First-principles data

La2Ru5Si4 (lanthanum ruthenium silicide) (Fmmm, no. 69); DFT (LDA); density of states within about 0.4 eV of the Fermi level 0.365 states/eV per atom
Hf3VN4 (hafnium vanadium nitride) (R-3m, no. 166), W substituting for Hf (site 1 of 3), 5.56% W substitution; DFT-PBEsol; density of states within about 0.4 eV of the Fermi level 0.447 states/eV per atom
RuN2 (ruthenium nitride) (Pnnm, no. 58), C substituting for N, 25% C substitution; MS2; density of states within about 0.4 eV of the Fermi level 0.377 states/eV per atom
Ga16TaTe15 (gallium tantalum telluride) (P3m1, no. 156); DFT (LDA); density of states within about 0.4 eV of the Fermi level 0.201 states/eV per atom
BiInNi2O6 (bismuth indium nickel oxide) (R3, no. 146), neutral In vacancy, supercell size: 40 atoms; v2-sregTM; density of states within about 0.4 eV of the Fermi level 0.307 states/eV per atom; spin polarisation near the Fermi level 16.89 %; net spin moment of the cell 5.551 μB; largest spin moment on one atom 1.210 μB
La-Li-In compound LaLiIn5 (P4/mmm, no. 123); PBEsol+U; density of states within about 0.4 eV of the Fermi level 0.437 states/eV per atom
Zr3InN (zirconium indium nitride) (Cmcm, no. 63); HSEsol; density of states within about 0.4 eV of the Fermi level 0.408 states/eV per atom
V-Mn-Fe-Co compound VMnFeCo (F-43m, no. 216), neutral Co vacancy, supercell size: 32 atoms; DFT (LDA) (remark: doubtful); density of states within about 0.4 eV of the Fermi level 0.914 states/eV per atom; spin polarisation near the Fermi level -27.37 %; net spin moment of the cell 36.44 μB; largest spin moment on one atom 2.287 μB
rock-salt ScS (Fm-3m), Cu substituting for Sc, 1 in 16; vdW-DF3-opt2; density of states within about 0.4 eV of the Fermi level 0.515 states/eV per atom
Zr-Au-In compound ZrAuIn (P6_3mc, no. 186), W substituting for Zr, 1 in every 12 substituted; DFT (r2SCAN); density of states within about 0.4 eV of the Fermi level 0.365 states/eV per atom
La6RhP2S3 (C2/m, no. 12), neutral La vacancy (next to 2 P, 1 Rh and 3 S), supercell size: 36 atoms; hybrid DFT (HSE06); density of states within about 0.4 eV of the Fermi level 0.361 states/eV per atom
Mg-Zn compound Mg5Zn (R32, no. 155), Ga substituting for Zn, 1 in every 8 substituted; hybrid DFT (HSE06); density of states within about 0.4 eV of the Fermi level 0.297 states/eV per atom
CaPt4Si2 (calcium platinum silicide) (P4_2/mnm, no. 136), Hf substituting for Ca, 1 in every 4 substituted; r2SCAN-L; density of states within about 0.4 eV of the Fermi level 0.430 states/eV per atom
Ti16Cu2Ag9 (C2/m), far pair; DFT (r2SCAN); density of states within about 0.4 eV of the Fermi level 0.798 states/eV per atom; interaction energy of the pair (negative for attraction) 0.065 eV
Zr6FeSi2 (zirconium iron silicide) (P31m, no. 157); DFT (LDA); density of states within about 0.4 eV of the Fermi level 1.056 states/eV per atom
Ru-Al compound Ru2Al3 (I4/mmm, no. 139), Mn substituting for Al (next to 6 Al and 8 Ru), 1 in every 15 substituted; DFT (r2SCAN); density of states within about 0.4 eV of the Fermi level 0.291 states/eV per atom; spin polarisation near the Fermi level 3.63 %; net spin moment of the cell 2.955 μB; largest spin moment on one atom 3.429 μB
SiC (Cm, no. 8); PBEsol+D3(BJ); density of states within about 0.4 eV of the Fermi level 0.077 states/eV per atom
Pd-Au compound Pd4Au (Immm, no. 71), neutral Pd-on-Au antisite defect, supercell size: 35 atoms; vdW-DF-cx; density of states within about 0.4 eV of the Fermi level 1.613 states/eV per atom
CaMgSn6 (P4/mmm); hybrid DFT (HSE06); density of states within about 0.4 eV of the Fermi level 0.396 states/eV per atom
Sc5Pd4Ge6 (scandium palladium germanide) (C2/m, no. 12), neutral Sc vacancy (13-fold site), supercell size: 30 atoms; DFT (r2SCAN); density of states within about 0.4 eV of the Fermi level 0.399 states/eV per atom
NiHfP2 (nickel hafnium phosphide) (P4/nmm, no. 129); DFT (LDA); density of states within about 0.4 eV of the Fermi level 0.508 states/eV per atom
TiNiGe (titanium nickel germanide) (P4/nmm, no. 129), neutral Ni vacancy, supercell size: 24 atoms; hybrid DFT (HSE06); density of states within about 0.4 eV of the Fermi level 0.333 states/eV per atom
La4SnAsS2 (P2/m, no. 10), Pb substituting for As, 1 in every 4 substituted; r2SCAN+SOC; density of states within about 0.4 eV of the Fermi level 0.344 states/eV per atom
Sn3GeSi2 (Cm, no. 8), neutral Sn-on-Ge antisite defect, supercell size: 36 atoms; r2SCAN+SOC; density of states within about 0.4 eV of the Fermi level 0.053 states/eV per atom